HfWS2Te2 in P-3m1, #164, keeping the WMoS2Te2 lattice by r2SCAN+D3(BJ) => density of states within about 0.4 eV of the Fermi energy 0.481 states/eV per atom
Nb11Ru intermetallic in Immm, #71, -1.5% strain applied along the [010] axis by DFT-r2SCAN => density of states within about 0.4 eV of the Fermi energy 1.072 states/eV per atom, strain energy Es 2.784 meV/atom, σ (uniaxial, tension positive) -3.003 GPa